CaLaSe2 [P4/mmm], K substituting for La, 25% K by PBEsol => density of states within about 0.4 eV of the Fermi level 0.286 states/eV per atom
La3Ag2Zn [P4/mmm] by WC (remark: doubtful: it includes the strain energy of another functional's geometry) => energy of formation -0.20 eV per atom
low-cristobalite beryllium difluoride, (001) surface plane, 8.3-Å-thick slab by WC => ionization potential 8.55 eV
Ta2WMoSe8 [P-6m2], Cl substituting for Se (site 2 of 4), 1 in 32 by rVV10 => density of states within about 0.4 eV of the Fermi level 0.425 states/eV per atom
ordered LiHf1.5Zr0.5N3 [Cm] by SCAN (remark: doubtful: it includes the strain energy of another functional's geometry) => energy of mixing from LiHf2N3 and LiZr2N3 in the P-3m1 structure 1.938 meV/atom
CrSnO2 [P63/mmc] by HSE12s => largest spin moment on one atom 2.691 μB
ZnPtSr [P6_3/mmc], (11-20) surface plane, 8.7-Å-thick slab by HSE06 (remark: doubtful: it includes the strain energy of another functional's geometry) => surface energy 0.81 J/m²
Ga2SrSe2Te2 [Cccm], Vac_Ga (q = 0), 28 atoms per supercell by PBEsol+D3 (remark: doubtful) => net spin moment of the cell 0.493 μB, largest spin moment on one atom 0.133 μB
ordered Hg0.4Zn0.6S0.6Te0.4 [Cm] by r2SCAN => energy of formation -0.52 eV per atom
ordered Hf0.5Ti0.5S0.5Se1.5, Ga_Ti in a sheet, 1-in-6 replacement by r2SCAN+D3(BJ)-ATM (remark: doubtful: it includes the strain energy of another functional's geometry) => substitution energy 3.15 eV
ZnRuHf2 [P4/mmm], (110) surface plane, 9.1-Å-thick slab by r2SCAN+SOC => work function 4.31 eV
Pt9MnZr2 [P4/mmm], N_i (q = 0), 24 atoms per supercell by PBEsol => density of states within about 0.4 eV of the Fermi level 0.439 states/eV per atom, spin polarisation near the Fermi level 2.07 %, net spin moment of the cell 8.636 μB
Fe3As [Pm-3n] by r2SCAN => density of states within about 0.4 eV of the Fermi level 0.555 states/eV per atom, spin polarisation near the Fermi level -32.28 %, largest spin moment on one atom 2.777 μB
LaCoSb2 [P4/nmm], (100) surface, 6.5 Å film by HISS => work function 4.14 eV
SrCa3Ir2Au2In8 [Cm] by HISS (remark: doubtful: it includes the strain energy of another functional's geometry) => energy of mixing from Sr2IrAuIn4 and Ca2IrAuIn4 in the Amm2 structure -0.459 meV/atom
Sc4AsTe3 [Cmmm] by r2SCAN => density of states within about 0.4 eV of the Fermi level 0.569 states/eV per atom